Ti3GeO8 (space group Amm2) was studied in r2SCAN, where its ion-clamped dielectric constant equals 6.07, its wavenumber of the lowest optical phonon at the Γ point equals 106 cm⁻¹, its wavenumber of the highest vibrational mode at the Brillouin zone center with TO–LO splitting equals 837 cm⁻¹, its lowest polar transverse optical phonon frequency ω_TO equals 116 cm⁻¹ and its Δn(0) equals 3.22. Within Boltzmann equation in r²SCAN, BeSnAsP (space group Cc) is found to have a ratio of coherence conductivity κ_c to total lattice thermal conductivity κ_L at 300 K (BTE with the r2SCAN functional) of 0.00 %, a r2SCAN anisotropy ratio (max/min) of the lattice thermal conductivity κ_L at 300 K of 1.07, a r2SCAN phonon thermal conductivity κ_ph in the direction of poorest heat conduction at 300 K of 26.88 W/m-K, a mean relative phonon linewidth at 300 K (r2SCAN) of 0.4 % and a directionally averaged lattice thermal conductivity κ_L at 300 K from the r2SCAN phonon BTE of 27.71 W/m-K.